Calculated properties

1. w-AlN, V$_\text{Al}$-V$_\text{N}$ pair, N↑ − N↓ equivalent to 1 μB at q = +3 and 0 μB at q = +2, higher-lying local minimum at q = +2: DD-r²SCAN (remark: the spin is unsure; may be a broken-symmetry spin state; the carrier changes its orbital on the way; such barriers missed their lab check, and real ones can be far lower) classical h⁺ capture barrier (CCD curve crossing, q$_{initial}$ = +2) 0.01 eV, Marcus barrier for hole capture in charge state +2 0.02 eV
2. layer of atomic F on the Mo/Si-terminated tetragonal MoSi2(110) surface, θ_F = 9.3 atoms/nm²: r²SCAN+rVV10 on rescaled rev-vdW-DF2 geometries (remark: the same calculation in rev-vdW-DF2 missed its lab check on pure metals; metastable, as a structure with a displaced host atom lies lower) average binding energy per F with μ_F = E(HF, g) − ½ E(H$_{2}$, g), negative if exothermic -0.90 eV
3. cubic C [#227], Co$_\text{C}$ defect, charge -1, spin 1, about C3v symmetry, nucleus: C with 4 C at 1.51 to 1.55 Å, 2.6 Å from the atom with the most spin, mean of 3 alike: PBEsol on HSE06 geometries isotropic ¹³C hyperfine coupling constant 4.79 MHz, dipolar part of the ¹³C hyperfine interaction, (A∥ − A$_{iso}$)/2 0.88 MHz, site spin magnetisation (Voronoi-cell integration) 0.014 electrons
4. decomposition of SiCl$_{3}$OC(CH$_{3}$)(CHC(CH$_{3}$)(O))* into SiCl$_{2}$OC(CH$_{3}$)(CHC(CH$_{3}$)(O))* and Cl* on the Ni/Si termination of NiSi(010) (b < a < c axis convention): r²SCAN+rVV10//rev-vdW-DF2 (remark: not checked against measurements; a lower, chelated state may have been missed) ΔE$_{rxn}$ (species adsorbed separately) -1.10 eV
5. interstitial Sn atom in a-SiC:H with 42% H, total charge +2, E$_{F}$ halfway between the band edges, sample mean over cells with the metal at each cell's lowest-energy site: DFT (r2SCAN) (remark: not checked against measurements; the glass is a bond-switching model) solution energy relative to bulk Sn 4.75 eV, solution energy referenced to the isolated Sn atom 1.62 eV
6. trigonal Ta$_{2}$N [#162], one Ar atom captured by the N monovacancy, energetically most favorable N site: DFT (r2SCAN) (remark: not checked against measurements; the lowest interstitial has a host atom off its site, which may take a high barrier to reach; in the undisturbed crystal it would dissolve less, bind to vacancies more strongly and perhaps move faster) common logarithm of the vacancy content per matrix atom that puts half of the Ar in Ar–vacancy complexes at 100 °C -17.3, common logarithm of the vacancy content per matrix atom that puts half of the Ar in Ar–vacancy complexes at 400 °C -9.9, common logarithm of the vacancy content per matrix atom that puts half of the Ar in Ar–vacancy complexes at 800 °C -6.5
7. diamond cubic Si, C$_\text{Si}$-Pt$_\text{Si}$ pair, ground-state structure at each charge state q: hybrid DFT (HSE06) hydrostatic strain-induced shift in formation energy for charge state q = -1 at ΔV/V = -1.5%, with E$_{F}$ at the valence band maximum -263 meV, hydrostatic strain-induced shift in formation energy for charge state q = -1 at ΔV/V = +1.5%, with E$_{F}$ at the valence band maximum 252 meV, change in defect formation energy at -2% biaxial strain in the (001) plane, most favorable orientation, charge state -1, Fermi level at the VBM -691 meV, change in defect formation energy at +2% biaxial strain in the (001) plane, most favorable orientation, charge state -1, Fermi level at the VBM 115 meV, change in defect formation energy at -1% strain under uniaxial stress along [110] for charge state -1, most favorable orientation, Fermi level at the VBM -278 meV, change in defect formation energy at +1% strain under uniaxial stress along [110] for charge state -1, most favorable orientation, Fermi level at the VBM 0 meV
8. amorphous In-Ga oxide (In:Ga = 1:1), O atom (bonded to 3 In and 1 Ga; to 2 In and 1 Ga without the defect; 3.33 Å from the defect) at an O vacancy holding one H (charge -1; as H on metal; the missing O was bonded to 2 In and 1 Ga; nearest metals Ga at 1.5 Å, In at 1.8 Å, In at 2.3 Å, Ga at 3.0 Å and Ga at 3.3 Å): LAK on r²SCAN geometries (remark: such values missed their lab check; a learned potential made the glass; it may ionize in a larger cell; metals trap two of the electrons, and in HSE06 such forms are almost never as stable as charge +1) ¹⁷O quadrupolar coupling constant C_Q 3.69 MHz
9. fluorinated wurtzite ZnO(10-10), with 11.9 F per nm², F atom (bonded to 2 Zn of the surface) of reacted XeF2 (split into FXe (on O) and F (on Zn)), coverage 0.75 per nm²: HSE06 ΔSCF on r²SCAN+rVV10 geometries (remark: not checked against measurements; the surface is metastable, as it has a lower form; other products may be lower) F 1s binding energy minus that of F bonded to Xe in gaseous XeF$_{2}$ -0.44 eV
10. gaseous CoH(iPr-amd), name: (N,N'-diisopropylacetamidinato)hydridocobalt: G0W0@ωB97X-D3(BJ)//ωB97X-D3(BJ) (remark: not checked against measurements) E$_{B}$ of occupied level 31 (numbered from the HOMO, degenerate levels grouped) 14.8 eV, E$_{B}$ of occupied level 32 (numbered from the HOMO, degenerate levels grouped) 15.3 eV, E$_{B}$ of occupied level 33 (numbered from the HOMO, degenerate levels grouped) 15.4 eV, E$_{B}$ of occupied level 34 (numbered from the HOMO, degenerate levels grouped) 16.2 eV, E$_{B}$ of occupied level 35 (numbered from the HOMO, degenerate levels grouped) 16.3 eV, E$_{B}$ of occupied level 36 (numbered from the HOMO, degenerate levels grouped) 16.8 eV
11. the gas-phase ion-pair formation e⁻ + Pt(CO)2(py) → Pt(CO)(py)⁻ + CO⁺ + e⁻, py: pyridine: PBE0-D3(BJ)//ωB97X-D3(BJ) (remark: not checked against measurements) 0 K thermochemical threshold energy 13.89 eV
12. gas-phase reaction HfCp2Cl2 + Si(OSiH3)3 → HfCp2Cl + SiCl(OSiH3)3, second reactant: a molecular model of an E′ centre, which is a threefold Si with an unpaired electron; surface modeled: silica: ωB97M-V//ωB97X-D3(BJ) (remark: not checked against measurements; strong spin-orbit coupling is left out) ΔH$_{r}$(T = 298 K) -54.4 kJ mol⁻¹, reaction free energy ΔG at 100 °C and 1 bar -54.5 kJ mol⁻¹, reaction free energy ΔG at 200 °C and 1 bar -54.4 kJ mol⁻¹, reaction free energy ΔG at 300 °C and 1 bar -54.3 kJ mol⁻¹, reaction free energy ΔG at 400 °C and 1 bar -54.1 kJ mol⁻¹